Calculated properties

compound	case	method	remark	result
wet-etch step in which HF in water breaks the Si-N bond of the SiCN cluster model SiF$_{3}$-N(CH$_{3}$)$_{2}$	extra explicit waters: 3, etchant: 1 M, mechanism: associative	r²SCAN-D4/SMD//B3LYP-D4	this method missed its lab check; no saddle was found, so a constrained structure stands in for it	Gibbs energy of the fourth transition state relative to the separated reactants (Si-N breaks, 25 °C) -30.6 kJ/mol
the aqueous cleavage of the Si-O bond of Si(CH3)(OH)2-OSi(OH)3 (a cluster model of a low-k organosilicate) by HF2⁻ with NH4⁺	3 further explicit waters, etchant at 1 mol/L, its parts already together, associative path	LC-ωPBE-D3(BJ)/SMD//B3LYP-D4	this method missed its lab check; in ωB97M-V/SMD it lies below a neighboring minimum, so is no barrier from that side	Gibbs energy of the fourth transition state relative to the separated reactants (Si-O breaks, 25 °C) 54.1 kJ/mol
the aqueous cleavage of the Si-N bond of Si(NH2)(OH)2-N(SiH3)2 (a cluster model of silicon nitride) by OH⁻ with N(CH3)4⁺	3 further explicit waters, etchant at 1 mol/L, its parts already together, associative path	r²SCAN-D4/SMD//B3LYP-D4	this method missed its lab check	Gibbs energy of the fourth transition state relative to the separated reactants (Si-N breaks and H transfer, 25 °C) 33.0 kJ/mol; Gibbs energy of the product complex relative to the separated reactants (25 °C) -40.1 kJ/mol